Calculated properties

m-HfO$_2$(-111), bare before treatment, with S on O sites at 6.9 nm⁻², recoil ejection of Hf from the surface, Hf recoil perpendicular to and away from the surface, site 1.21 Å below the outermost atom, 5 Hf–S surface bonds, cell area 1.31 nm², 0 K by r2SCAN+rVV10 on r2SCAN geometries (remark: not checked against measurements) → vertical dissociation energy for removing a neutral hafnium atom at fixed geometry 16.71 eV
dimerized Si(100) (2×1) precovered with one H per dimer atom and loaded with an additional 1.7 HCl per nm², recoil ejection of H from the surface, H atom 0.56 Å below the topmost atom, with 1 H-Si bond to the surface, recoil along the outward surface normal, 1.18 nm² cell, 0 K by HSE06 on r2SCAN geometries (remark: the same calculation in r2SCAN missed its lab check on differences between elements' cohesive energies) → vertical dissociation energy for removing a neutral hydrogen atom at fixed geometry 3.49 eV